DFT results

When ScInN2 [P4/mmm] (-1.5% uniaxial strain along [100], other dimensions held) is calculated with GW (G0W0@PBEsol), the calculated lowest direct bandgap is 1.667 eV.
We ran HSEsol on diamond cubic elemental silicon and found that its calculated lowest direct bandgap is 3.303 eV. As measured, it has a smallest direct gap of 3.4 eV (298 K, at Γ).
We ran HSE06@PBE on BaClI [F-43m] (on the lattice of SrClI) and found that its calculated lowest direct bandgap is 5.546 eV.
We ran revPBE+D3(BJ) on ordered In<sub>0.5</sub>Ga<sub>0.5</sub>P [P-4m2] and found that its calculated lowest direct bandgap is 0.902 eV. When In0.5Ga0.5P (alloy, F-43m) is measured, the band gap is 1.98 eV.
When ordered AlSe<sub>0.5</sub>S<sub>0.5</sub> [P-6m2] (on the lattice of Ga2SeS) is calculated with HSE06 hybrid DFT, the calculated lowest direct bandgap is 2.968 eV.
When GeSi2O6 [C222] is calculated with mBJ, the calculated lowest direct bandgap is 7.017 eV.
We ran GW (G0W0@PBE) on CaLiP [P-62m] and found that its calculated lowest direct bandgap is 2.517 eV.
We ran rev-vdW-DF2 on ScBi2GaO6 [R-3] (-3% biaxial strain in the (0001) plane) and found that its calculated lowest direct bandgap is 2.574 eV.
We ran rev-vdW-DF2 on CdTeMoO<sub>6</sub> [P-42<sub>1</sub>m] (-4.5% biaxial strain in the (001) plane, other dimensions held) and found that its calculated lowest direct bandgap is 2.857 eV. Experimentally, unstrained CdTeMoO6 (tetragonal, P-421m) has a band gap of 3.59 eV.
When Ge2STe [Cm] is calculated with DFT (PBEsol), the calculated lowest direct bandgap is 0.319 eV.
We ran rev-vdW-DF2 on SiCl3 [C2/m] (+6.75% shear strain between [010] and [100]) and found that its calculated lowest direct bandgap is 4.899 eV.
When cubic cesium hexaiodozirconate (+0.8% biaxial strain in the (001) plane) is calculated with AM05, the calculated lowest direct bandgap is 1.709 eV.